DFT results

Crystal  Space group  Functional  Result
monoclinic RuAlO$_{4}$  P2$_{1}$/c  r2SCAN  mean spins with what they induce (Ru) 2.58 μB
monoclinic NiS$_{3}$O$_{9}$  Cc  r2SCAN+U  mean spins with what they induce (Ni) 2 μB
MgFe2O4  Fd-3m  r2SCAN+U  mean spins with what they induce (Fe) 5 μB
orthorhombic MnCaO$_{3}$  Pnma  r2SCAN+U  mean spins with what they induce (Mn) 3 μB
orthorhombic MnRb$_{2}$SiSe$_{4}$  Fddd  r2SCAN+rVV10  mean spins with what they induce (Mn) 5 μB
FrZnNiF6  Imma  r2SCAN+U  mean spins with what they induce (Ni) 1 μB
monoclinic TaK$_{2}$Br$_{6}$  P2$_{1}$/c  r2SCAN+rVV10  mean spins with what they induce (Ta) 1 μB
monoclinic CuN$_{2}$F$_{2}$  C2/m  r2SCAN+rVV10  mean spins with what they induce (Cu) 1 μB
Li6CoBr8  Fm-3m  r2SCAN+U  mean spins with what they induce (Co) 3 μB
LiNbO3-type OsLiO$_{3}$  R3c  r2SCAN  mean spins with what they induce (Os) 2.06 μB
orthorhombic PtPd$_{5}$  Cmmm  r2SCAN  mean spins with what they induce (Pt) 0.42 μB
monoclinic FeCaF$_{5}$  C2/c  r2SCAN+U  mean spins with what they induce (Fe) 5 μB
SrLaZnRuO6  Pc  r2SCAN  mean spins with what they induce (Ru) 3 μB
monoclinic Ba1 In1 O6 Sr1 W1  C2/c  r2SCAN+U  mean spins with what they induce (W) 1 μB
monoclinic CrSc$_{2}$K$_{3}$Se$_{6}$  C2/m  r2SCAN+rVV10  mean spins with what they induce (Cr) 3 μB
Sc2C  P63/mmc  r2SCAN  mean spins with what they induce (Sc) 0.13 μB